First-principles data

crystal	symmetry	theory	result
La2Ru3Ga9	Cmcm	r2SCAN meta-GGA	mean Bader charge (La) 1.42 e; mean Bader charge (Ru) -0.90 e; mean Bader charge (Ga) -0.02 e
CaRh2O4	Pnma	r2SCAN meta-GGA	shear modulus 87.7 GPa; Young's modulus 230 GPa; Poisson ratio 0.31; density 6.79 g/cm³; hydrostatic bulk modulus 202 GPa; universal anisotropy index 0.24